Computed values

HSE06 on r2SCAN geometries gives an O atom (bonded to 3 In and 1 Zn; 3.35 Å from the defect) at interstitial H (charge -1; as H on metal; nearest metals Zn at 1.6 Å, In at 1.9 Å, In at 2.8 Å, Ga at 3.1 Å and In at 3.4 Å) in amorphous In-Ga-Zn oxide (In:Ga:Zn = 3:2:1) (remark: such values missed their lab check; a learned potential made the glass; usually not the lowest form at this charge; includes a lasting rearrangement of the glass; the sign means little, as η is near 1) an oxygen-17 quadrupolar coupling C_Q of 3.98 MHz.
r2SCAN meta-GGA predicts that an O atom (bonded to 2 In and 2 Zn; 3.68 Å from the defect) at an O vacancy (charge +2; the missing O was bonded to 3 In and 1 Zn; nearest metals Zn at 2.0 Å, In at 2.4 Å, In at 2.5 Å, In at 2.6 Å and In at 3.3 Å) in amorphous In-Zn oxide (In:Zn = 2:1) (remark: such values missed their lab check; a learned potential made the glass) has an oxygen-17 quadrupolar coupling C_Q of -1.20 MHz and a η (EFG) of 0.38.
r2SCAN meta-GGA predicts that an O atom (bonded to 3 In and 1 Zn; 3.18 Å from the defect) at an O vacancy holding one H (charge -1; as H on metal; the missing O was bonded to 2 In and 1 Ga; nearest metals Ga at 2.0 Å, In at 2.4 Å, In at 2.4 Å, Zn at 3.1 Å and Ga at 3.1 Å) in amorphous phase of In-Ga-Zn-O with 2:1:3 cation stoichiometry (remark: such values missed their lab check; a learned potential made the glass; it may ionize in a larger cell; metals trap two of the electrons, and in HSE06 such forms are almost never as stable as charge +1; includes a lasting rearrangement of the glass) has an oxygen-17 quadrupolar coupling C_Q of -1.99 MHz and a η (EFG) of 0.52.
r2SCAN meta-GGA predicts that an O atom (bonded to 2 In and 2 Ga; 3.79 Å from the defect) at an O vacancy with one H 3.0 Å away (charge -1; as H on metal; the missing O was bonded to 3 Ga; the metals nearest to the vacant site are Ga at 1.4 Å, Ga at 1.7 Å, Ga at 2.2 Å, Ga at 3.5 Å and Ga at 3.5 Å) in non-crystalline In-Ga oxide of metal composition In:Ga = 1:5 (remark: such values missed their lab check; a learned potential made the glass; metals trap two of the electrons, and in HSE06 such forms are almost never as stable as charge +1; includes a lasting rearrangement of the glass) has an oxygen-17 quadrupolar coupling C_Q of 2.95 MHz and a η (EFG) of 0.55.